Relaxed structures from a DFT study of these cases:
- the reaction Ni(py)* + pyridine(g) → Ni(py)2* (py = pyridine) at a top Ni atom (originally bonded to 5 F) on NiF2(110)
- the reaction Ni(py)2* + 2 F* → Ni vacancy + NiF2(py)2(g) (py = pyridine) at a top Ni atom (originally bonded to 5 F) on NiF2(110)
- the reaction Ni* + 2 F* → Ni vacancy + NiF2(g) at a top Ni atom (originally bonded to 5 F) on NiF2(110)
- the reaction Ni* + 2 F* + 2 pyridine(g) → Ni vacancy + NiF2(py)2(g) (py = pyridine) at a top Ni atom (originally bonded to 5 F) on NiF2(110)
- the vacancy left by removing a top Ni atom (originally bonded to 5 F) and 2 F on NiF2(110)
- the etch reaction NiF2(s) + 2 pyridine(g) → NiF2(py)2(g) (py = pyridine) of bulk NiF2 (P42/mnm)
- a top Ni atom (originally bonded to 5 F) carrying 1 py (py = pyridine) on NiF2(110)
- a top Ni atom (originally bonded to 5 F) carrying 2 py (py = pyridine) on NiF2(110)

They can include metastable forms and reference structures, such as a clean host or a free molecule. Learned potentials proposed many of the starting structures, and made any amorphous part.

A slab (C10F72H10N2Ni36), relaxed in r2SCAN+rVV10 with the first 30 atoms held:
130
Lattice="11.2599 0 0 -3.6543 10.6504 0 0 0 30" pbc="T T F"
F 0.008 0.012 6.001
F 8.783 1.787 6
F 6.296 3.562 6.001
F 3.811 5.337 6.001
F 1.325 7.111 6
F -1.161 8.887 6.001
F 2.423 0.765 7.205
Ni 10.013 0.883 7.187
F 6.344 1 7.158
F -0.063 2.54 7.206
Ni 7.528 2.658 7.186
F 3.859 2.776 7.16
F 8.711 4.315 7.204
Ni 5.042 4.434 7.188
F 1.372 4.551 7.16
F 6.225 6.09 7.204
Ni 2.556 6.208 7.188
F -1.113 6.326 7.159
F 3.739 7.865 7.205
Ni 0.071 7.983 7.187
F 7.661 8.101 7.16
F 1.253 9.64 7.204
Ni -2.415 9.759 7.188
F 5.175 9.876 7.16
Ni 4.384 0.884 7.308
Ni 1.899 2.659 7.31
Ni -0.588 4.435 7.309
Ni 8.187 6.209 7.308
Ni 5.702 7.985 7.309
Ni 3.214 9.76 7.309
F 6.275 3.531 8.55
F -1.183 8.856 8.549
F 8.763 1.758 8.551
F 3.786 5.304 8.551
F 1.302 7.078 8.551
F 7.593 10.634 8.551
F 4.376 0.925 9.247
F 8.229 6.216 9.247
F 5.72 8.01 9.241
F 3.233 9.785 9.241
F 1.894 2.696 9.268
F -0.551 4.443 9.267
Ni 0.004 0.008 10.522
Ni 5.626 0.014 10.506
F 2.001 0.181 10.515
F 6.774 1.609 10.539
Ni 8.779 1.783 10.523
F -0.483 1.952 10.541
Ni 6.294 3.558 10.52
F 8.296 3.728 10.517
Ni 3.808 5.332 10.523
F 5.812 5.506 10.491
Ni 1.323 7.108 10.521
Ni 6.961 7.101 10.506
F 3.325 7.285 10.499
F 8.097 8.706 10.541
Ni -1.164 8.883 10.517
Ni 4.466 8.883 10.522
F 0.835 9.06 10.493
F 5.607 10.48 10.547
Ni 3.12 1.803 10.565
F 4.292 3.387 10.56
Ni 0.663 3.559 10.62
F 1.811 5.165 10.584
Ni -1.793 5.313 10.565
F -0.674 6.936 10.561
F 4.389 0.871 11.797
F 8.177 6.217 11.799
F 5.707 7.976 11.802
F 3.205 9.76 11.802
F 1.902 2.656 11.903
F -0.588 4.444 11.904
F 8.766 1.779 12.5
F 6.309 3.583 12.499
F 3.857 5.385 12.5
F 1.355 7.175 12.502
F -1.146 8.909 12.502
F -3.645 10.643 12.501
Ni 4.402 0.914 13.721
Ni 8.201 6.225 13.723
Ni 5.715 7.995 13.732
Ni 3.235 9.791 13.73
F 2.459 0.729 13.824
Ni 10.023 0.895 13.826
Ni 7.531 2.681 13.849
F 3.93 2.802 13.808
F 8.667 4.338 13.84
F 1.422 4.613 13.842
Ni 2.583 6.243 13.826
F -1.115 6.414 13.789
Ni 0.093 8.025 13.839
Ni -2.402 9.769 13.841
F 5.199 9.888 13.841
F 6.36 1.027 13.852
F -0.085 2.53 13.875
Ni 1.916 2.675 13.946
Ni -0.578 4.469 13.947
Ni 5.071 4.456 13.853
F 6.245 6.112 13.904
F 3.753 7.902 13.89
F 7.676 8.125 13.88
F 1.276 9.668 13.921
F 8.717 1.693 15.045
F 3.863 5.413 15.048
F 6.292 3.554 15.07
F 1.335 7.124 15.055
F -1.161 8.886 15.082
F 7.602 10.647 15.059
N 2.065 2.629 15.971
N -0.751 4.548 15.971
H -0.618 6.612 16.047
H 1.994 0.562 16.06
H 10.354 2.494 16.109
H 2.145 4.688 16.097
C 2.116 1.465 16.64
C -0.797 5.719 16.628
C -0.944 3.416 16.667
C 2.189 3.772 16.664
C 2.295 1.409 18.012
C 10.058 3.416 18.027
C 2.378 3.791 18.036
C -1.04 5.794 17.989
H 2.327 0.443 18.498
H 9.897 2.472 18.531
H 2.479 4.744 18.538
H -1.065 6.766 18.465
C 2.432 2.591 18.725
C -1.253 4.624 18.703
H 2.58 2.575 19.798
H -1.456 4.656 19.767

A slab (C10F72H10N2Ni36), relaxed in r2SCAN+rVV10 with the first 30 atoms held:
130
Lattice="11.2599 0 0 -3.6543 10.6504 0 0 0 30" pbc="T T F"
F 0.008 0.012 6.001
F 8.783 1.787 6
F 6.296 3.562 6.001
F 3.811 5.337 6.001
F 1.325 7.111 6
F -1.161 8.887 6.001
F 2.423 0.765 7.205
Ni 10.013 0.883 7.187
F 6.344 1 7.158
F -0.063 2.54 7.206
Ni 7.528 2.658 7.186
F 3.859 2.776 7.16
F 8.711 4.315 7.204
Ni 5.042 4.434 7.188
F 1.372 4.551 7.16
F 6.225 6.09 7.204
Ni 2.556 6.208 7.188
F -1.113 6.326 7.159
F 3.739 7.865 7.205
Ni 0.071 7.983 7.187
F 7.661 8.101 7.16
F 1.253 9.64 7.204
Ni -2.415 9.759 7.188
F 5.175 9.876 7.16
Ni 4.384 0.884 7.308
Ni 1.899 2.659 7.31
Ni -0.588 4.435 7.309
Ni 8.187 6.209 7.308
Ni 5.702 7.985 7.309
Ni 3.214 9.76 7.309
F 8.758 1.753 8.554
F 6.271 3.527 8.551
F 3.792 5.31 8.553
F 1.306 7.085 8.555
F -1.18 8.86 8.556
F 7.59 10.628 8.557
F 4.395 0.913 9.247
F -0.568 4.459 9.235
F 5.725 8.002 9.248
F 3.232 9.783 9.248
F 1.897 2.694 9.256
F 8.222 6.223 9.253
Ni 0.005 0.009 10.531
Ni 5.628 0.011 10.527
F 2.004 0.178 10.518
Ni 3.131 1.791 10.525
Ni 8.78 1.783 10.528
F -0.486 1.942 10.523
Ni 6.29 3.554 10.522
F 8.28 3.721 10.521
Ni 3.811 5.335 10.522
F 5.815 5.505 10.512
Ni 1.32 7.106 10.53
Ni 6.97 7.098 10.525
F 3.327 7.285 10.513
Ni -1.165 8.881 10.531
Ni 4.472 8.879 10.527
F 0.835 9.063 10.515
F 6.772 1.603 10.556
F 4.286 3.385 10.558
Ni 0.631 3.582 10.581
F 1.822 5.17 10.568
Ni -1.79 5.308 10.577
F -0.672 6.949 10.568
F 8.096 8.712 10.563
F 5.611 10.476 10.559
F 4.371 0.887 11.82
F 1.888 2.627 11.83
F -0.589 4.434 11.81
F 8.198 6.237 11.828
F 5.711 7.977 11.82
F 3.214 9.757 11.815
F 0.027 0.018 12.534
F 8.763 1.739 12.515
F 6.282 3.565 12.512
F 3.855 5.377 12.511
F 1.367 7.199 12.517
F -1.154 8.919 12.535
Ni 4.371 0.933 13.747
F 1.374 4.621 13.736
Ni 5.748 7.977 13.747
Ni 3.233 9.783 13.739
Ni 1.841 2.732 13.754
Ni 7.553 2.69 13.828
F 8.745 4.294 13.802
Ni 2.566 6.23 13.822
Ni 8.283 6.173 13.751
F 2.407 0.816 13.948
Ni 10.025 0.901 13.853
F 6.348 1.03 13.875
F 3.838 2.827 13.887
Ni 5.062 4.458 13.866
F 6.284 6.087 13.923
F 3.77 7.886 13.917
Ni 0.086 8.017 13.858
F 7.715 8.095 13.915
F 1.263 9.684 13.917
Ni -2.399 9.781 13.892
F 5.205 9.879 13.875
F -0.116 2.577 13.98
F -1.027 6.344 13.974
Ni -0.515 4.458 14.76
F 8.758 1.749 15.081
F 6.284 3.528 15.075
F 3.816 5.369 15.065
F 1.335 7.131 15.084
F -1.135 8.915 15.111
F 7.584 10.637 15.104
H 0.199 1.907 16.104
N 0.848 3.882 16.241
N 9.46 5.007 16.279
H -0.941 6.898 16.262
H 8.486 3.196 16.426
H 1.626 5.769 16.521
C 0.925 2.572 16.555
C -1.723 6.287 16.694
C 8.509 4.214 16.794
C 1.713 4.73 16.813
C 1.901 2.07 17.399
H 1.937 1.004 17.579
C 8.639 6.822 17.6
C 2.7 4.3 17.686
C 7.585 4.682 17.715
H -2.536 7.867 17.868
C 2.811 2.949 17.971
H 6.816 4.01 18.071
H 3.393 5.025 18.091
C 7.639 6.007 18.115
H 3.596 2.584 18.623
H 6.911 6.404 18.813

A slab (C10F72H10N2Ni36), relaxed in r2SCAN+rVV10 with the first 30 atoms held:
130
Lattice="11.2599 0 0 -3.6543 10.6504 0 0 0 30" pbc="T T F"
F 0.008 0.012 6.001
F 8.783 1.787 6
F 6.296 3.562 6.001
F 3.811 5.337 6.001
F 1.325 7.111 6
F -1.161 8.887 6.001
F 2.423 0.765 7.205
Ni 10.013 0.883 7.187
F 6.344 1 7.158
F -0.063 2.54 7.206
Ni 7.528 2.658 7.186
F 3.859 2.776 7.16
F 8.711 4.315 7.204
Ni 5.042 4.434 7.188
F 1.372 4.551 7.16
F 6.225 6.09 7.204
Ni 2.556 6.208 7.188
F -1.113 6.326 7.159
F 3.739 7.865 7.205
Ni 0.071 7.983 7.187
F 7.661 8.101 7.16
F 1.253 9.64 7.204
Ni -2.415 9.759 7.188
F 5.175 9.876 7.16
Ni 4.384 0.884 7.308
Ni 1.899 2.659 7.31
Ni -0.588 4.435 7.309
Ni 8.187 6.209 7.308
Ni 5.702 7.985 7.309
Ni 3.214 9.76 7.309
F 8.757 1.752 8.554
F 6.27 3.526 8.553
F 3.792 5.309 8.553
F 1.305 7.084 8.555
F -1.181 8.859 8.556
F 7.589 10.627 8.556
F 4.397 0.916 9.247
F -0.567 4.463 9.235
F 5.727 8.006 9.248
F 3.234 9.786 9.248
F 1.9 2.697 9.255
F 8.224 6.225 9.253
Ni 0.006 0.011 10.53
Ni 5.63 0.012 10.526
F 2.005 0.18 10.513
Ni 3.132 1.793 10.525
Ni 8.781 1.785 10.529
F -0.486 1.943 10.518
Ni 6.291 3.556 10.524
F 8.28 3.722 10.518
Ni 3.812 5.337 10.523
F 5.815 5.506 10.509
Ni 1.322 7.108 10.529
Ni 6.972 7.1 10.524
F 3.329 7.288 10.509
Ni -1.164 8.883 10.53
Ni 4.474 8.881 10.526
F 0.836 9.065 10.511
F 6.773 1.605 10.56
F 4.287 3.387 10.563
Ni 0.632 3.583 10.579
F 1.824 5.172 10.572
Ni -1.79 5.309 10.58
F -0.671 6.951 10.572
F 8.098 8.714 10.567
F 5.612 10.478 10.563
F 4.371 0.884 11.819
F 1.885 2.626 11.831
F -0.589 4.431 11.809
F 8.194 6.236 11.829
F 5.71 7.975 11.82
F 3.213 9.756 11.815
F 0.033 0.031 12.534
F 8.769 1.747 12.515
F 6.284 3.572 12.514
F 3.86 5.384 12.514
F 1.376 7.206 12.516
F -1.147 8.929 12.532
Ni 4.375 0.936 13.745
F 1.374 4.625 13.737
Ni 5.753 7.979 13.747
Ni 3.239 9.787 13.738
Ni 1.845 2.733 13.754
Ni 7.554 2.694 13.831
F 8.734 4.296 13.805
Ni 2.571 6.235 13.825
Ni 8.286 6.173 13.753
Ni 10.028 0.909 13.853
F 6.351 1.033 13.866
F 3.84 2.83 13.878
Ni 5.063 4.46 13.869
F 6.285 6.09 13.935
F -1.021 6.346 13.947
F 3.774 7.891 13.928
Ni 0.091 8.02 13.851
F 7.72 8.101 13.908
F 1.269 9.687 13.923
Ni -2.396 9.786 13.887
F 5.211 9.882 13.864
F 2.411 0.818 13.951
F -0.116 2.591 13.998
Ni -0.463 4.478 14.77
F 8.748 1.731 15.079
F 6.279 3.521 15.077
F 3.81 5.362 15.07
F 1.327 7.125 15.081
F -1.131 8.92 15.106
F 7.589 10.645 15.104
H 0.32 1.894 16.069
H -1.083 6.959 16.19
N 0.879 3.894 16.252
N 9.462 5.007 16.263
C 1.014 2.581 16.538
H 8.613 3.139 16.459
H 1.571 5.807 16.575
C -1.833 6.307 16.619
C 8.556 4.17 16.787
C 1.699 4.768 16.85
C 2.002 2.108 17.384
H 2.083 1.04 17.544
C 8.456 6.815 17.465
C 2.694 4.364 17.727
C 7.568 4.607 17.655
H 8.452 7.875 17.68
C 2.864 3.015 17.987
H 6.839 3.895 18.017
C 7.503 5.95 17.988
H 3.348 5.112 18.157
H 3.655 2.672 18.642
H 6.72 6.322 18.637

A slab (C10F72H10N2Ni36), relaxed in r2SCAN+rVV10 with the first 30 atoms held:
130
Lattice="11.2599 0 0 -3.6543 10.6504 0 0 0 30" pbc="T T F"
F 0.008 0.012 6.001
F 8.783 1.787 6
F 6.296 3.562 6.001
F 3.811 5.337 6.001
F 1.325 7.111 6
F -1.161 8.887 6.001
F 2.423 0.765 7.205
Ni 10.013 0.883 7.187
F 6.344 1 7.158
F -0.063 2.54 7.206
Ni 7.528 2.658 7.186
F 3.859 2.776 7.16
F 8.711 4.315 7.204
Ni 5.042 4.434 7.188
F 1.372 4.551 7.16
F 6.225 6.09 7.204
Ni 2.556 6.208 7.188
F -1.113 6.326 7.159
F 3.739 7.865 7.205
Ni 0.071 7.983 7.187
F 7.661 8.101 7.16
F 1.253 9.64 7.204
Ni -2.415 9.759 7.188
F 5.175 9.876 7.16
Ni 4.384 0.884 7.308
Ni 1.899 2.659 7.31
Ni -0.588 4.435 7.309
Ni 8.187 6.209 7.308
Ni 5.702 7.985 7.309
Ni 3.214 9.76 7.309
F 8.756 1.75 8.559
F 6.269 3.525 8.554
F 3.789 5.308 8.553
F 1.304 7.083 8.562
F -1.181 8.857 8.553
F 7.588 10.623 8.555
F 4.404 0.912 9.247
F -0.561 4.47 9.231
F 5.721 8.013 9.249
F 3.235 9.787 9.25
F 1.908 2.702 9.252
F 8.225 6.232 9.251
Ni 0.003 0.01 10.528
Ni 5.634 0.012 10.53
F 2.004 0.185 10.5
Ni 3.141 1.793 10.519
Ni 8.784 1.789 10.541
F -0.483 1.942 10.513
Ni 6.297 3.557 10.527
F 8.282 3.723 10.513
Ni 3.815 5.338 10.521
F 5.812 5.506 10.499
Ni 1.322 7.108 10.539
Ni 6.965 7.103 10.519
F 3.325 7.289 10.515
Ni -1.161 8.891 10.521
Ni 4.47 8.883 10.53
F 0.843 9.061 10.515
F 6.774 1.605 10.569
F 4.295 3.39 10.567
Ni 0.632 3.584 10.577
F 1.828 5.178 10.588
Ni -1.787 5.312 10.576
F -0.668 6.96 10.588
F 8.1 8.712 10.568
F 5.608 10.478 10.569
F 4.371 0.872 11.827
F 1.913 2.644 11.81
F -0.583 4.44 11.795
F 8.168 6.216 11.809
F 5.693 7.968 11.827
F 3.204 9.744 11.826
F 0.02 0.007 12.523
F 8.763 1.759 12.529
F 6.289 3.572 12.522
F 3.881 5.41 12.518
F -1.114 8.979 12.518
F 1.396 7.21 12.56
Ni 1.834 2.703 13.731
Ni 8.25 6.162 13.73
Ni 3.247 9.803 13.749
Ni 4.376 0.925 13.755
F 1.424 4.62 13.785
Ni 2.598 6.219 13.828
F -1.063 6.397 13.781
Ni 0.068 8.026 13.828
Ni 5.743 7.99 13.754
Ni 10.045 0.93 13.864
F 6.347 1.034 13.871
F -0.043 2.504 13.92
Ni 7.562 2.704 13.862
F 3.842 2.823 13.878
F 8.675 4.321 13.916
Ni 5.073 4.448 13.871
F 6.257 6.1 13.949
F 7.712 8.1 13.877
Ni -2.411 9.791 13.872
F 5.206 9.89 13.871
F 2.422 0.798 13.951
F 3.743 7.898 13.989
F 1.284 9.653 13.99
Ni -0.146 5.058 15.021
F 8.768 1.771 15.118
F 6.248 3.499 15.105
F 3.849 5.395 15.077
F 1.079 6.767 15.139
F -1.118 8.939 15.077
F 7.569 10.593 15.106
H -0.69 2.352 16.223
H 8.682 3.715 16.206
N 0.768 3.823 16.343
N -1.607 5.543 16.344
C 0.281 2.603 16.631
C 8.628 4.715 16.616
H 2.325 5.162 16.567
H -0.789 7.423 16.594
C 1.971 4.175 16.825
C -1.631 6.792 16.836
C 7.524 5.13 17.341
C 1.006 1.681 17.368
H 0.588 0.696 17.518
H 6.704 4.439 17.475
C 2.752 3.302 17.563
C 8.556 7.275 17.566
C 2.267 2.029 17.829
C 7.478 6.435 17.811
H 3.733 3.619 17.889
H -2.694 8.303 17.9
H 2.868 1.314 18.379
H 6.611 6.795 18.352

A molecule (C10F2H10N2Ni, net moment 2 μB), relaxed in r2SCAN+rVV10:
25
C10F2H10N2Ni
Ni -1.83 0.502 -0.137
F -1.86 1.36 -1.773
F -2.518 -0.159 1.444
N -0.325 1.528 0.656
C -0.034 1.399 1.957
C 1.001 2.105 2.546
C 1.754 2.97 1.763
C 1.441 3.105 0.417
C 0.391 2.367 -0.104
H -0.678 0.717 2.501
H 1.208 1.977 3.6
H 2.571 3.534 2.196
H 1.998 3.774 -0.226
H 0.074 2.427 -1.139
N -0.961 -1.175 -0.752
C -0.468 -1.261 -1.995
C 0.136 -2.417 -2.46
C 0.227 -3.514 -1.614
C -0.294 -3.42 -0.331
C -0.883 -2.232 0.067
H -0.593 -0.368 -2.596
H 0.523 -2.452 -3.47
H 0.696 -4.431 -1.952
H -0.249 -4.254 0.357
H -1.327 -2.083 1.045

A molecule (C10F2H10N2Ni), relaxed in r2SCAN+rVV10:
25
C10F2H10N2Ni
Ni 0.007 -0.006 -0.004
F 0.701 1.432 -0.801
F -0.685 -1.446 0.791
N -1.181 -0.241 -1.463
C -1.152 0.598 -2.516
C -2.009 0.456 -3.592
C -2.932 -0.579 -3.599
C -2.959 -1.442 -2.513
C -2.075 -1.247 -1.467
H -0.413 1.383 -2.448
H -1.943 1.159 -4.412
H -3.614 -0.709 -4.43
H -3.657 -2.267 -2.465
H -2.044 -1.883 -0.594
N 1.19 0.233 1.457
C 2.057 1.263 1.479
C 2.929 1.467 2.533
C 2.921 0.589 3.606
C 2.027 -0.471 3.58
C 1.18 -0.622 2.497
H 2.014 1.908 0.614
H 3.605 2.311 2.5
H 3.594 0.727 4.443
H 1.977 -1.187 4.39
H 0.461 -1.424 2.416

A molecule (C10F2H10N2Ni, net moment 2 μB), relaxed in r2SCAN+rVV10:
25
C10F2H10N2Ni
Ni 0.167 0.068 -0.251
F 0.994 1.608 0.298
F -0.293 -1.323 -1.354
N 1.587 -1.067 0.656
C 2.474 -0.506 1.489
C 3.457 -1.246 2.124
C 3.527 -2.612 1.889
C 2.61 -3.19 1.022
C 1.654 -2.386 0.424
H 2.367 0.565 1.611
H 4.155 -0.753 2.788
H 4.286 -3.217 2.371
H 2.63 -4.25 0.806
H 0.916 -2.761 -0.274
N -1.491 1.106 -0.801
C -1.631 2.394 -0.457
C -2.746 3.133 -0.816
C -3.748 2.523 -1.556
C -3.598 1.191 -1.915
C -2.455 0.514 -1.52
H -0.802 2.805 0.106
H -2.818 4.171 -0.519
H -4.631 3.077 -1.851
H -4.351 0.676 -2.496
H -2.261 -0.52 -1.775
